Calculated properties

1. triclinic KCu7Mn4Ge4Se16 in P1, #1: HSE06 volume per atom 23.6 Å³ per atom
2. tetragonal Sn2GeO6 in P42/mnm, #136: HSE06 volume per atom 11.1 Å³ per atom